DFT results

| Compound | Symmetry | Case | Theory | Remark | Result |
|---|---|---|---|---|---|
| vitreous Hf2Si2O5N2 | - | one H2O molecule, at rest in the deepest energy well of a single cell, centered 2.45 Å from the closest atom of the undisturbed matrix, with a closest contact of 1.98 Å between H and O | r²SCAN+rVV10 | a learned potential made the glass; for the intact gas, which may also react with the glass | 7th highest harmonic eigenfrequency of the guest with the glass immobilised 350 cm^-1; 8th highest harmonic eigenfrequency of the guest with the glass immobilised 230 cm^-1; 9th highest harmonic eigenfrequency of the guest with the glass immobilised 150 cm^-1 |
| reaction Rh(hfac)(CO)2* → Rh(CO)2* + hfac* on Rh(111) precovered with 5.7 CO per nm² | - | 1.57 nm² cell, hfac: hexafluoroacetylacetonate | harmonic transition-state theory on r²SCAN+rVV10//rev-vdW-DF2 | the same calculation in rev-vdW-DF2 missed its lab check on clean surfaces' barriers; the barrier may be too high, as the path starts above the reactants' lowest state; the slab's lower magnetic state isn't used; may be too fast, as any rise to the separated fragments isn't counted | log10 of the rate constant of the forward reaction in s⁻¹ at 200 °C 3.1; log10 of the rate constant of the forward reaction in s⁻¹ at 300 °C 4.7; log10 of the rate constant of the forward reaction in s⁻¹ at 400 °C 5.8; log10 of the unblocked reaction probability per gas-surface encounter at 300 °C (no blocking by the layer) 0.0 |
| zircon-type HfSiO4 | - | substitutional yttrium impurity at the hafnium site next to a substitutional boron impurity at the silicon site, charge -1, spin 1/2, about Cs symmetry, nucleus: O with 1 B at 1.49 Å and 2 Hf at 2.21 to 2.45 Å, 2.04 Å from the atom with the most spin | HSE06 | the sign means little, as η is near 1 | CQ(¹⁷O) 9.06 MHz; nuclear quadrupole coupling asymmetry η 0.93 |
| α-quartz SiO2(0001), F coverage 9.7 nm⁻², following replacement of 4.2 O nm⁻² with 2 F per replaced O | - | reaction O(surface) + F2(g) → 2 F(surface) + 1/2 O2(g), 1.44 nm² supercell | rev-vdW-DF2//r²SCAN+rVV10 | not checked against measurements | avg. reaction energy, zero to current coverage -3.73 eV |
| pre-reaction complex of the gas-phase protolysis BBr3 + HN(CH3)2 → BBr2N(CH3)2 + HBr | - | spin-zero state | ωB97X-D3(BJ) | - | r(B–Br) of the scissile bond 2.00 Å; Mayer bond order of the B–Br bond broken in the reaction 1.16; r(H–N) of the scissile bond 1.02 Å; Mayer bond order of the H–N bond broken in the reaction 0.92; B–N separation for the bond created by the reaction 1.62 Å; Mayer bond index of the B-N bond that the reaction creates 0.85 |
| rutile (TiO2) | - | substitutional iridium impurity at the titanium site, N↑ − N↓ equivalent to 3 μB at q = +2 and 2 μB at q = +1 | HSE06 | depends on the cell's size; the host also self-traps holes; such barriers missed their lab check, and real ones can be far lower | hole capture barrier Eb (classical, CCD, initial charge state q = +1) 0.01 eV; Marcus-theory energy barrier to hole capture, initial charge +1 0.01 eV |
| InP(110) (clean surface) | - | O atom (in O3Ru; bonded to Ru, and to P of the surface) of reacted RuO4 (split into O3Ru (on In and P) and O (on In and P)), 0.68 nm⁻² coverage | HSE06 ΔSCF on r²SCAN+rVV10 geometries | not checked against measurements; other products may be lower | chemical shift ΔEb of the oxygen 1s binding energy relative to oxygen bonded to ruthenium in RuO4 vapour -3.40 eV |
| HI adsorbed on CH2CHCH2-precovered Mo(110) with 2.7 CH2CHCH2 per nm² | - | supercell area of 1.12 nm² | r²SCAN+rVV10//rev-vdW-DF2 | the same calculation in rev-vdW-DF2 missed its lab check on clean surfaces | ΔE_ads (negative for stable adsorption) -0.87 eV |
| ScAl7N8 | Cm | substitutional calcium impurity at the scandium site, ordered alloy | DD-RSH-CAM | - | shortest Ca–N separation, defect charge -1 2.17 Å; Ca dopant offset from the lattice site at q = -1 0.02 Å |
| freestanding rutile-type GeO2 (P42/mnm) nanosheet with (110) faces and a thickness of 6 cation layers | - | p(2×1) cell, clean slab | r²SCAN+rVV10 | not checked against measurements | layer-averaged cation Bader charge (cation layer 1 from the surface, mean of top and bottom) 2.51 e; layer-averaged cation Bader charge (cation layer 2 from the surface, mean of top and bottom) 2.59 e; layer-averaged cation Bader charge (cation layer 3 from the surface, mean of top and bottom) 2.59 e |
| amorphous In-Ga-Zn oxide (In:Ga:Zn = 3:1:1) | - | Zn atom (bonded to 4 O; 2.51 Å from the defect) at interstitial H (charge -1; as a hydroxyl; nearest metals Zn at 2.3 Å, In at 2.5 Å, Zn at 2.5 Å, In at 2.7 Å and In at 3.0 Å) | r²SCAN | such values missed their lab check; a learned potential made the glass; metals trap two of the electrons, and in HSE06 such forms are almost never as stable as charge +1 | electric quadrupole interaction constant C_Q(⁶⁷Zn) -29.7 MHz; asymmetry parameter of the nuclear quadrupole interaction 0.64 |
| cubic GaAs | - | substitutional beryllium impurity at the gallium site next to an arsenic antisite on the gallium site, ground-state structure at each charge state q | HSE06 | - | defect relaxation volume for q = 0 -6.5 Å³; formation energy sensitivity to equibiaxial tensile strain in the (001) plane for the defect with charge 0, ∂E_form/∂ε 34 meV/%; strain sensitivity of the defect formation energy under [110] uniaxial tensile stress, signed minimum over orientations (q = 0) 11 meV/%; strain derivative of the defect formation energy for uniaxial stress along [110] (tensile strain positive), charge state 0, maximum over defect orientations 22 meV/% |